Relaxed structures from a DFT study of these cases:
- tricarbonyl(trimethylenemethane)ruthenium adsorbed on a full inhibitor layer of pinacolborane (bound by HBpin + H* → BC6H12O2* + H2; 1.7 per nm²) on amorphous Si3N4 with 4.3 NH2 and 4.3 NH per nm²
- the reaction N-H* + Ru(tmm)(CO)3 → N-Ru(CO)3(tmm·H)* (Ru(tmm)(CO)3 = tricarbonyl(trimethylenemethane)ruthenium) at a full inhibitor layer of pinacolborane (bound by HBpin + H* → BC6H12O2* + H2; 1.7 per nm²) on amorphous Si3N4 with 4.3 NH2 and 4.3 NH per nm²
- the reaction [C6H12BO2]* + Ru(tmm)(CO)3 → [C6H12BO2]Ru(tmm)(CO)2* + CO (Ru(tmm)(CO)3 = tricarbonyl(trimethylenemethane)ruthenium) at a full inhibitor layer of pinacolborane (bound by HBpin + H* → BC6H12O2* + H2; 1.7 per nm²) on amorphous Si3N4 with 4.3 NH2 and 4.3 NH per nm²
- the reaction Ru(tmm)(CO)3 → Ru(tmm)(CO)2* + CO (Ru(tmm)(CO)3 = tricarbonyl(trimethylenemethane)ruthenium) at a full inhibitor layer of pinacolborane (bound by HBpin + H* → BC6H12O2* + H2; 1.7 per nm²) on amorphous Si3N4 with 4.3 NH2 and 4.3 NH per nm²
- tricarbonyl(trimethylenemethane)ruthenium adsorbed on a full inhibitor layer of pinacolborane (bound by HBpin + H* → BC6H12O2* + H2; 1.7 per nm²), less one molecule per cell, on amorphous Si3N4 with 4.3 NH2 and 4.3 NH per nm²
- the reaction N-H* + Ru(tmm)(CO)3 → N-Ru(CO)3(tmm·H)* (Ru(tmm)(CO)3 = tricarbonyl(trimethylenemethane)ruthenium) at a full inhibitor layer of pinacolborane (bound by HBpin + H* → BC6H12O2* + H2; 1.7 per nm²), less one molecule per cell, on amorphous Si3N4 with 4.3 NH2 and 4.3 NH per nm²
- the reaction Ru(tmm)(CO)3 → Ru(tmm)(CO)2* + CO (Ru(tmm)(CO)3 = tricarbonyl(trimethylenemethane)ruthenium) at a full inhibitor layer of pinacolborane (bound by HBpin + H* → BC6H12O2* + H2; 1.7 per nm²), less one molecule per cell, on amorphous Si3N4 with 4.3 NH2 and 4.3 NH per nm²
- the reaction [C6H12BO2]* + Ru(tmm)(CO)3 → [C6H12BO2]Ru(tmm)(CO)2* + CO (Ru(tmm)(CO)3 = tricarbonyl(trimethylenemethane)ruthenium) at a full inhibitor layer of pinacolborane (bound by HBpin + H* → BC6H12O2* + H2; 1.7 per nm²), less one molecule per cell, on amorphous Si3N4 with 4.3 NH2 and 4.3 NH per nm²

They can include metastable forms and reference structures, such as a clean host or a free molecule. Learned potentials proposed many of the starting structures, and made any amorphous part.

A slab (B2C19H56N46O7RuSi31), relaxed in r2SCAN+rVV10 with the first 39 atoms held:
162
Lattice="10.7284 0 0 0.5929 10.8538 0 0 0 32.5" pbc="T T F"
H 2.188 4.547 6
H 5.754 2.33 6.18
H 10.494 4.261 6.169
H 3.997 7.335 6.398
H 6.981 8.052 6.418
H 3.483 2.948 6.589
H 6.258 10.457 6.727
H 5.228 4.859 6.786
Si 1.007 4.577 6.898
H 1.956 8.568 7.009
H 10.335 1.802 7.179
N 3.734 6.919 7.282
Si 5.192 1.868 7.478
N 3.711 2.662 7.536
N 8.811 6.255 7.483
H 2.967 10.382 7.474
N 5.474 0.144 7.553
H 8.732 0.884 7.606
H 11.187 8.916 7.608
N 0.959 6.191 7.706
Si 7.428 7.49 7.714
N 8.138 0.096 7.828
Si 4.791 5.75 7.882
Si 2.231 7.385 7.867
N 10.335 8.554 8.019
N 1.193 3.546 8.275
Si 10.277 6.88 8.401
N 3.258 10.443 8.433
Si 10.619 2.415 8.501
N 6.178 6.616 8.522
Si 6.697 0.455 8.707
N 6.376 2.136 8.839
Si 2.889 3.427 8.774
Si 9.291 9.658 8.783
Si 8.696 4.95 8.914
N 7.897 8.588 8.904
N 9.094 3.269 8.985
N 3.942 4.813 9.137
N 2.371 7.853 9.543
Si 2.266 0.795 9.618
N 0.543 1.145 9.57
Si 3.486 9.261 9.629
Si 7.499 3.028 9.841
N 9.798 5.964 9.785
N 7.274 4.739 9.892
N 3.079 2.262 10
N 4.977 8.62 9.997
Si 6.635 8.917 10.039
Si 6.421 6.197 10.217
N 7.099 10.532 10.342
N 9.647 10.538 10.313
Si 3.916 5.09 10.822
N 3.434 10.559 10.806
Si 10.531 0.272 10.903
Si 1.964 7.057 11.093
N 7.024 7.591 11.102
N 5.008 6.277 11.248
N 2.289 5.334 11.261
Si 10.03 5.743 11.444
N 7.794 2.456 11.464
Si 8.423 10.352 11.502
Si 3.65 2.442 11.629
N 4.628 3.787 11.602
Si 4.701 7.937 11.615
N 0.973 9.673 11.588
N 11.109 7.051 11.745
N 10.523 4.114 11.817
N 3.028 7.98 12.143
N 4.738 1.262 12.247
N 10.486 1.349 12.297
Si 9.439 2.774 12.287
N 8.957 8.869 12.335
Si 4.376 10.697 12.268
Si 1.449 4.251 12.389
Si 10.622 8.579 12.372
Si 6.448 1.772 12.549
H 5.105 4.014 12.468
N 8.712 6.024 12.5
Si 7.918 7.518 12.541
N 2.216 2.692 12.588
N 5.251 9.266 12.595
Si 2.138 9.347 12.835
N 7.386 0.388 12.903
Si 1.28 1.385 13.251
H 8.61 5.355 13.254
N 2.929 10.807 13.307
H 5.821 9.116 13.423
H 7.874 10.667 13.728
N 6.188 2.874 13.826
N 9.053 3.231 13.921
N 0.842 8.75 13.853
N 1.438 4.926 13.984
H 1.428 5.937 14.044
N 7.086 7.709 14.05
H 6.922 3.455 14.2
H 6.446 6.979 14.34
H 5.357 2.793 14.392
H 9.866 3.64 14.376
H 8.68 2.498 14.509
H 2.156 4.557 14.595
H 7.76 7.886 14.789
N 0.898 1.681 14.92
B 0.464 8.355 15.142
H 10.674 1.539 15.221
H 5.275 10.48 15.314
O 9.855 8.101 15.467
O 3.252 1.76 15.638
B 1.906 1.561 15.908
H 8.938 5.721 15.874
H 10.693 5.6 15.973
H 5.979 1.518 16.089
H 3.8 9.973 16.136
O 1.298 8.142 16.225
C 4.753 10.487 16.273
C 9.803 5.945 16.503
O 8.725 1.403 16.557
C 3.967 1.084 16.702
C 9.84 7.447 16.758
C 5.311 1.74 16.921
H 5.224 2.823 17.019
H 7.705 7.449 17.046
H 5.357 9.936 16.997
O 1.686 1.213 17.236
H 9.699 5.384 17.434
C 0.454 7.948 17.386
H 10.559 10.019 17.382
C 8.594 7.877 17.514
H 8.489 8.962 17.528
C 8.617 1.774 17.637
H 5.766 1.346 17.832
H 1.346 6.02 17.811
C 2.983 1.24 17.9
H 3.063 3.408 17.885
C 11.03 9.305 18.059
C 1.133 6.962 18.315
H 1.288 9.692 18.306
H 3.439 10.003 18.446
H 8.626 7.514 18.545
C 3.12 2.585 18.601
H 0.255 3.447 18.58
H 2.075 7.385 18.668
C 3.071 0.11 18.907
O 6.503 4.617 19.027
H 10.437 9.24 18.973
H 4.067 2.658 19.138
H 0.299 1.087 19.239
C 7.235 3.752 19.189
H 0.505 6.763 19.187
H 4.078 0.063 19.327
H 2.313 2.697 19.326
C 10.335 3.642 19.426
Ru 8.511 2.347 19.452
H 2.374 0.277 19.73
H 10.134 4.682 19.651
C 7.303 0.991 20.048
C 10.398 1.326 20.087
O 6.608 0.161 20.423
C 10.278 2.692 20.492
H 10.248 0.547 20.824
C 9.272 2.953 21.476
H 9.054 3.981 21.739
H 9.096 2.215 22.249

A slab (B2C19H56N46O7RuSi31), relaxed in r2SCAN+rVV10 with the first 39 atoms held:
162
Lattice="10.7284 0 0 0.5929 10.8538 0 0 0 32.5" pbc="T T F"
H 2.188 4.547 6
H 5.754 2.33 6.18
H 10.494 4.261 6.169
H 3.997 7.335 6.398
H 6.981 8.052 6.418
H 3.483 2.948 6.589
H 6.258 10.457 6.727
H 5.228 4.859 6.786
Si 1.007 4.577 6.898
H 1.956 8.568 7.009
H 10.335 1.802 7.179
N 3.734 6.919 7.282
Si 5.192 1.868 7.478
N 3.711 2.662 7.536
N 8.811 6.255 7.483
H 2.967 10.382 7.474
N 5.474 0.144 7.553
H 8.732 0.884 7.606
H 11.187 8.916 7.608
N 0.959 6.191 7.706
Si 7.428 7.49 7.714
N 8.138 0.096 7.828
Si 4.791 5.75 7.882
Si 2.231 7.385 7.867
N 10.335 8.554 8.019
N 1.193 3.546 8.275
Si 10.277 6.88 8.401
N 3.258 10.443 8.433
Si 10.619 2.415 8.501
N 6.178 6.616 8.522
Si 6.697 0.455 8.707
N 6.376 2.136 8.839
Si 2.889 3.427 8.774
Si 9.291 9.658 8.783
Si 8.696 4.95 8.914
N 7.897 8.588 8.904
N 9.094 3.269 8.985
N 3.942 4.813 9.137
N 2.371 7.853 9.543
Si 2.267 0.796 9.617
N 0.545 1.142 9.561
Si 3.486 9.26 9.63
Si 7.496 3.028 9.841
N 9.796 5.966 9.785
N 7.274 4.74 9.892
N 3.078 2.264 10.002
N 4.979 8.623 10
Si 6.638 8.918 10.04
Si 6.423 6.199 10.219
N 7.1 10.533 10.342
N 9.646 10.533 10.309
Si 3.916 5.092 10.823
N 3.435 10.56 10.807
Si 10.529 0.271 10.892
Si 1.967 7.059 11.096
N 7.023 7.595 11.108
N 5.01 6.277 11.249
N 2.291 5.336 11.268
Si 10.031 5.746 11.444
N 7.785 2.457 11.463
Si 8.425 10.352 11.503
Si 3.648 2.444 11.632
N 4.629 3.789 11.605
Si 4.708 7.94 11.618
N 0.977 9.677 11.585
N 11.112 7.054 11.747
N 10.522 4.116 11.81
N 3.035 7.985 12.14
N 4.736 1.265 12.248
N 10.476 1.352 12.272
Si 9.431 2.778 12.28
N 8.963 8.872 12.341
Si 4.378 10.7 12.269
Si 1.443 4.253 12.395
Si 10.629 8.581 12.377
H 5.093 4.033 12.471
N 8.714 6.026 12.499
Si 7.923 7.521 12.546
Si 6.447 1.77 12.553
N 2.214 2.695 12.59
N 5.256 9.27 12.6
Si 2.148 9.356 12.828
N 7.386 0.387 12.901
Si 1.265 1.39 13.232
H 8.627 5.361 13.26
N 2.933 10.818 13.311
H 5.799 9.131 13.447
H 7.863 10.664 13.723
N 0.857 8.757 13.847
N 6.19 2.821 13.875
N 9.03 3.245 13.903
N 1.414 4.914 13.993
H 1.373 5.923 14.071
N 7.105 7.705 14.068
H 6.867 3.498 14.188
H 5.295 2.842 14.339
H 6.451 6.978 14.334
H 9.855 3.603 14.379
H 8.611 2.53 14.485
H 2.115 4.541 14.62
H 7.794 7.812 14.807
N 0.792 1.684 14.866
H 10.594 1.372 15.12
B 0.57 8.413 15.173
H 5.002 0.545 15.618
O 10.02 8.021 15.579
O 3.024 2.203 15.764
B 1.738 1.705 15.917
O 1.465 8.418 16.228
H 4.213 10.507 16.267
C 4.391 0.387 16.51
H 5.646 2.711 16.515
H 0.798 5.808 16.459
O 8.924 1.965 16.813
C 3.774 1.724 16.911
C 10.022 8.032 17.024
H 8.575 9.617 17.008
H 9.312 5.99 17.076
H 10.252 10.18 17.135
O 1.492 1.241 17.195
C 4.856 2.723 17.269
H 4.458 3.735 17.347
H 2.273 6.246 17.333
C 1.184 6.319 17.343
H 8.049 7.218 17.264
H 5.622 10.843 17.303
C 0.803 7.795 17.354
C 9.078 6.956 17.524
C 9.547 9.413 17.462
C 8.795 2.006 17.949
C 2.655 1.584 17.993
H 2.172 3.697 17.959
H 5.312 2.452 18.224
H 0.818 5.808 18.236
H 9.442 9.476 18.548
H 3.597 10.374 18.523
H 9.134 6.871 18.612
C 1.277 8.458 18.631
H 1.189 9.54 18.567
C 2.333 2.901 18.688
H 7.413 4.595 18.786
H 2.327 8.213 18.804
C 2.913 0.491 19.007
H 9.845 4.601 19.224
H 1.413 2.77 19.261
H 3.128 3.206 19.372
H 0.701 8.102 19.488
H 3.833 0.694 19.556
H 2.093 0.443 19.723
C 7.28 4.047 19.712
Ru 8.5 2.165 19.833
C 7.093 0.88 19.919
O 6.262 0.094 19.99
H 6.259 3.931 20.053
C 9.655 4.063 20.143
C 9.839 0.95 20.448
C 8.331 4.059 20.681
H 10.494 3.961 20.82
O 10.624 0.231 20.87
C 8.134 3.186 21.797
H 7.131 3.05 22.182
H 8.939 3.064 22.511

A slab (B2C19H56N46O7RuSi31), relaxed in r2SCAN+rVV10 with the first 39 atoms held:
162
Lattice="10.7284 0 0 0.5929 10.8538 0 0 0 32.5" pbc="T T F"
H 2.188 4.547 6
H 5.754 2.33 6.18
H 10.494 4.261 6.169
H 3.997 7.335 6.398
H 6.981 8.052 6.418
H 3.483 2.948 6.589
H 6.258 10.457 6.727
H 5.228 4.859 6.786
Si 1.007 4.577 6.898
H 1.956 8.568 7.009
H 10.335 1.802 7.179
N 3.734 6.919 7.282
Si 5.192 1.868 7.478
N 3.711 2.662 7.536
N 8.811 6.255 7.483
H 2.967 10.382 7.474
N 5.474 0.144 7.553
H 8.732 0.884 7.606
H 11.187 8.916 7.608
N 0.959 6.191 7.706
Si 7.428 7.49 7.714
N 8.138 0.096 7.828
Si 4.791 5.75 7.882
Si 2.231 7.385 7.867
N 10.335 8.554 8.019
N 1.193 3.546 8.275
Si 10.277 6.88 8.401
N 3.258 10.443 8.433
Si 10.619 2.415 8.501
N 6.178 6.616 8.522
Si 6.697 0.455 8.707
N 6.376 2.136 8.839
Si 2.889 3.427 8.774
Si 9.291 9.658 8.783
Si 8.696 4.95 8.914
N 7.897 8.588 8.904
N 9.094 3.269 8.985
N 3.942 4.813 9.137
N 2.371 7.853 9.543
Si 2.266 0.795 9.619
N 0.543 1.143 9.567
Si 3.486 9.26 9.629
Si 7.497 3.028 9.84
N 9.795 5.967 9.783
N 7.274 4.74 9.893
N 3.077 2.263 10.001
N 4.979 8.622 9.999
Si 6.637 8.918 10.04
Si 6.423 6.198 10.218
N 7.101 10.532 10.342
N 9.647 10.535 10.313
Si 3.919 5.089 10.824
N 3.435 10.558 10.807
Si 10.53 0.272 10.9
Si 1.968 7.057 11.095
N 7.024 7.594 11.108
N 5.01 6.277 11.249
N 2.293 5.334 11.27
Si 10.03 5.745 11.44
N 7.791 2.455 11.461
Si 8.424 10.351 11.504
Si 3.65 2.444 11.63
N 4.631 3.786 11.6
Si 4.707 7.939 11.617
N 0.972 9.674 11.588
N 11.111 7.051 11.744
N 10.519 4.112 11.796
N 3.034 7.983 12.14
N 4.739 1.264 12.246
N 10.482 1.352 12.288
Si 9.437 2.776 12.277
N 8.962 8.87 12.344
Si 4.377 10.7 12.271
Si 1.438 4.245 12.383
Si 10.628 8.576 12.378
Si 6.449 1.773 12.546
H 5.106 4.01 12.469
N 8.718 6.027 12.5
Si 7.923 7.518 12.545
N 2.216 2.695 12.59
N 5.254 9.268 12.601
Si 2.145 9.353 12.827
N 7.386 0.388 12.903
Si 1.274 1.384 13.249
H 8.608 5.352 13.248
N 2.93 10.813 13.306
H 5.814 9.129 13.437
H 7.863 10.666 13.725
N 6.187 2.876 13.824
N 0.857 8.747 13.849
N 9.054 3.254 13.902
N 1.363 4.903 13.986
H 1.214 5.905 14.039
N 7.101 7.697 14.066
H 6.92 3.457 14.2
H 6.438 6.975 14.321
H 5.372 2.768 14.406
H 9.863 3.679 14.351
H 8.667 2.542 14.506
H 2.145 4.649 14.576
H 7.791 7.78 14.809
N 0.857 1.679 14.905
H 10.616 1.668 15.178
B 0.582 8.389 15.172
O 3.194 1.731 15.641
O 10.067 7.892 15.571
H 4.995 10.294 15.76
B 1.837 1.672 15.92
H 5.868 1.353 16.125
O 1.464 8.475 16.237
O 8.562 1.641 16.544
H 1.019 5.816 16.461
H 3.484 10.111 16.649
C 4.485 10.546 16.693
C 3.846 1.212 16.823
H 5.264 2.855 16.842
C 5.247 1.767 16.921
C 10.057 7.899 17.017
H 8.474 9.35 16.996
H 9.538 5.795 17.086
H 10.092 10.058 17.112
H 8.165 6.901 17.225
O 1.585 1.588 17.287
C 1.359 6.355 17.347
H 2.45 6.374 17.345
H 3.11 3.784 17.415
C 0.852 7.792 17.356
C 9.207 6.743 17.509
C 9.461 9.234 17.45
H 5.035 10.095 17.522
C 8.445 1.908 17.652
H 5.689 1.483 17.876
C 2.885 1.694 17.946
H 1.028 5.81 18.234
C 3.106 3.156 18.308
H 9.352 9.299 18.535
H 10.852 3.37 18.569
H 9.245 6.677 18.6
C 1.266 8.49 18.636
H 1.071 9.559 18.579
H 4.05 3.294 18.836
H 2.335 8.343 18.801
H 2.303 3.491 18.964
H 3.161 10.674 18.978
H 0.111 0.997 19.109
C 2.913 0.83 19.19
O 6.441 4.694 19.303
C 7.15 3.799 19.383
Ru 8.388 2.34 19.505
C 10.259 3.557 19.456
H 0.731 8.076 19.494
H 3.932 0.773 19.577
H 10.112 4.593 19.739
C 10.247 1.209 19.99
H 2.283 1.26 19.969
C 7.171 0.973 20.057
O 6.483 0.125 20.404
C 10.21 2.554 20.476
H 10.1 0.396 20.691
C 9.265 2.799 21.521
H 9.102 3.817 21.851
H 9.094 2.026 22.261

A slab (B2C12H50N46O4Si31), relaxed in r2SCAN+rVV10 with the first 39 atoms held:
145
Lattice="10.7284 0 0 0.5929 10.8538 0 0 0 27.5" pbc="T T F"
H 2.188 4.547 6
H 5.754 2.33 6.18
H 10.494 4.261 6.169
H 3.997 7.335 6.398
H 6.981 8.052 6.417
H 3.483 2.948 6.589
H 6.258 10.457 6.727
H 5.228 4.859 6.786
Si 1.007 4.577 6.898
H 1.956 8.568 7.009
H 10.335 1.802 7.178
N 3.734 6.919 7.282
Si 5.192 1.868 7.478
N 3.711 2.662 7.536
N 8.811 6.255 7.483
H 2.967 10.382 7.474
N 5.474 0.144 7.553
H 8.732 0.884 7.605
H 11.187 8.916 7.608
N 0.959 6.191 7.706
Si 7.428 7.49 7.714
N 8.138 0.096 7.828
Si 4.791 5.75 7.882
Si 2.231 7.385 7.867
N 10.335 8.554 8.019
N 1.193 3.546 8.275
Si 10.277 6.88 8.401
N 3.258 10.443 8.433
Si 10.619 2.415 8.501
N 6.178 6.616 8.522
Si 6.697 0.455 8.707
N 6.376 2.136 8.839
Si 2.889 3.427 8.774
Si 9.291 9.658 8.783
Si 8.696 4.95 8.914
N 7.897 8.588 8.904
N 9.094 3.269 8.985
N 3.942 4.813 9.137
N 2.371 7.853 9.543
Si 2.267 0.796 9.617
N 0.545 1.144 9.564
Si 3.485 9.261 9.63
Si 7.496 3.028 9.842
N 9.798 5.963 9.785
N 7.273 4.74 9.892
N 3.081 2.263 9.999
N 4.978 8.623 10.001
Si 6.636 8.917 10.04
Si 6.423 6.199 10.218
N 7.1 10.532 10.341
N 9.647 10.536 10.309
Si 3.916 5.092 10.821
N 3.433 10.56 10.808
Si 10.529 0.271 10.894
Si 1.967 7.059 11.095
N 7.025 7.593 11.106
N 2.291 5.337 11.265
N 5.009 6.278 11.25
Si 10.03 5.744 11.445
N 7.787 2.459 11.467
Si 8.424 10.35 11.501
Si 3.652 2.444 11.627
N 4.633 3.789 11.602
Si 4.704 7.94 11.619
N 0.975 9.675 11.585
N 11.111 7.051 11.746
N 10.523 4.116 11.822
N 3.03 7.986 12.143
N 4.737 1.263 12.245
N 10.479 1.351 12.279
Si 9.432 2.777 12.287
N 8.961 8.87 12.337
Si 4.376 10.7 12.27
Si 1.449 4.256 12.396
Si 10.627 8.578 12.373
H 5.089 4.036 12.472
N 8.711 6.023 12.497
Si 7.922 7.519 12.544
Si 6.447 1.767 12.554
N 2.219 2.697 12.583
N 5.254 9.27 12.599
Si 2.142 9.358 12.833
N 7.387 0.385 12.9
Si 1.273 1.394 13.23
H 8.626 5.361 13.261
N 2.931 10.82 13.314
H 5.798 9.126 13.444
H 7.853 10.656 13.716
N 0.849 8.759 13.849
N 6.189 2.809 13.884
N 9.027 3.243 13.913
N 1.442 4.917 13.994
H 1.39 5.926 14.067
N 7.103 7.708 14.061
H 6.851 3.509 14.179
H 5.285 2.84 14.33
H 9.852 3.6 14.39
H 6.467 6.975 14.352
H 8.599 2.529 14.49
H 2.175 4.558 14.594
H 7.787 7.868 14.797
N 0.812 1.735 14.859
H 10.624 1.418 15.141
B 0.498 8.464 15.171
O 9.92 8.115 15.529
O 3.01 2.46 15.73
B 1.716 1.99 15.911
H 4.976 0.818 16.055
H 9.313 5.706 16.277
O 1.342 8.48 16.266
H 0.336 5.848 16.363
H 5.586 3.128 16.502
H 3.551 0.084 16.798
C 4.315 0.853 16.924
C 10.134 6.134 16.856
C 9.969 7.648 16.899
C 3.69 2.242 16.997
H 4.36 4.302 17.015
H 10.353 10.343 17.118
O 1.403 1.801 17.244
C 4.757 3.302 17.189
H 7.846 7.438 17.172
C 0.505 8.39 17.444
H 2.046 4.373 17.473
H 8.442 9.076 17.469
C 8.671 8.019 17.591
H 4.904 0.629 17.815
H 10.116 5.699 17.858
C 10.927 9.816 17.884
C 2.508 2.33 18.014
H 1.133 10.36 18.022
H 5.155 3.256 18.205
H 1.621 6.684 18.166
C 2.154 3.767 18.375
C 1.263 7.647 18.525
H 8.726 7.792 18.658
H 2.125 8.24 18.837
H 10.363 9.839 18.818
H 1.199 3.772 18.903
H 2.792 0.432 19.013
H 2.91 4.223 19.017
C 2.68 1.486 19.261
H 0.628 7.482 19.398
H 3.558 1.809 19.826
H 1.804 1.597 19.902

A slab (B2C12H50N46O4Si31), relaxed in r2SCAN+rVV10 with the first 39 atoms held:
145
Lattice="10.7284 0 0 0.5929 10.8538 0 0 0 27.5" pbc="T T F"
H 2.188 4.547 6
H 5.754 2.33 6.18
H 10.494 4.261 6.169
H 3.997 7.335 6.398
H 6.981 8.052 6.417
H 3.483 2.948 6.589
H 6.258 10.457 6.727
H 5.228 4.859 6.786
Si 1.007 4.577 6.898
H 1.956 8.568 7.009
H 10.335 1.802 7.178
N 3.734 6.919 7.282
Si 5.192 1.868 7.478
N 3.711 2.662 7.536
N 8.811 6.255 7.483
H 2.967 10.382 7.474
N 5.474 0.144 7.553
H 8.732 0.884 7.605
H 11.187 8.916 7.608
N 0.959 6.191 7.706
Si 7.428 7.49 7.714
N 8.138 0.096 7.828
Si 4.791 5.75 7.882
Si 2.231 7.385 7.867
N 10.335 8.554 8.019
N 1.193 3.546 8.275
Si 10.277 6.88 8.401
N 3.258 10.443 8.433
Si 10.619 2.415 8.501
N 6.178 6.616 8.522
Si 6.697 0.455 8.707
N 6.376 2.136 8.839
Si 2.889 3.427 8.774
Si 9.291 9.658 8.783
Si 8.696 4.95 8.914
N 7.897 8.588 8.904
N 9.094 3.269 8.985
N 3.942 4.813 9.137
N 2.371 7.853 9.543
Si 2.266 0.795 9.618
N 0.544 1.145 9.567
Si 3.485 9.261 9.63
Si 7.497 3.029 9.842
N 9.797 5.964 9.783
N 7.274 4.74 9.894
N 3.079 2.262 9.999
N 4.978 8.624 10.001
Si 6.637 8.917 10.04
Si 6.422 6.199 10.218
N 7.1 10.531 10.341
N 9.647 10.537 10.312
Si 3.919 5.09 10.822
N 3.431 10.558 10.809
Si 10.531 0.273 10.899
Si 1.968 7.057 11.094
N 7.026 7.592 11.105
N 5.009 6.279 11.249
N 2.293 5.333 11.265
Si 10.028 5.744 11.441
N 7.789 2.458 11.467
Si 8.424 10.35 11.502
Si 3.654 2.446 11.626
N 4.637 3.788 11.599
Si 4.703 7.94 11.618
N 0.974 9.675 11.586
N 11.11 7.05 11.739
N 10.518 4.113 11.812
N 3.03 7.985 12.143
N 4.739 1.263 12.243
N 10.486 1.35 12.289
Si 9.435 2.773 12.287
N 8.962 8.868 12.34
Si 4.377 10.7 12.27
Si 1.44 4.25 12.386
Si 10.628 8.574 12.37
H 5.097 4.019 12.473
N 8.716 6.025 12.5
Si 7.921 7.518 12.544
Si 6.448 1.77 12.552
N 2.224 2.701 12.588
N 5.256 9.27 12.597
Si 2.143 9.36 12.832
N 7.388 0.387 12.903
Si 1.282 1.396 13.244
H 8.617 5.357 13.257
N 2.933 10.82 13.314
H 5.791 9.125 13.448
H 7.84 10.652 13.712
N 0.852 8.752 13.845
N 6.179 2.844 13.854
N 9.037 3.242 13.916
N 1.389 4.914 13.984
H 1.203 5.91 14.039
N 7.093 7.699 14.059
H 6.886 3.463 14.216
H 6.44 6.972 14.324
H 5.34 2.752 14.406
H 9.864 3.612 14.381
H 8.634 2.516 14.497
H 2.211 4.698 14.534
H 7.771 7.825 14.805
N 0.834 1.746 14.875
H 10.631 1.479 15.155
B 0.499 8.479 15.169
O 9.946 8.039 15.523
O 3.03 2.441 15.789
B 1.676 2.172 15.923
H 4.13 4.771 16.028
O 1.319 8.606 16.277
H 9.551 5.618 16.371
H 0.549 5.933 16.485
H 5.597 2.914 16.629
H 2.504 4.906 16.715
C 3.507 4.515 16.889
C 10.313 6.148 16.947
C 10.009 7.64 16.915
C 3.486 3 17.046
H 10.124 10.346 16.974
O 1.226 2.366 17.22
H 7.913 7.242 17.169
H 4.932 1.401 17.25
C 4.884 2.486 17.336
C 11.189 8.518 17.439
H 8.343 8.944 17.391
C 8.67 7.92 17.569
H 2.891 0.404 17.826
H 3.923 5.008 17.769
C 10.745 9.937 17.775
H 0.897 10.573 17.869
H 10.313 5.756 17.966
C 2.396 2.503 18.057
H 5.198 2.776 18.342
H 1.711 6.971 18.28
C 2.707 1.123 18.626
H 8.728 7.754 18.648
C 1.252 7.912 18.58
H 10.179 9.977 18.707
H 1.728 4.429 18.784
H 2.045 8.6 18.878
H 1.846 0.782 19.202
C 2.082 3.477 19.176
H 3.574 1.145 19.288
H 0.611 7.733 19.447
H 1.301 3.059 19.813
H 2.965 3.657 19.793
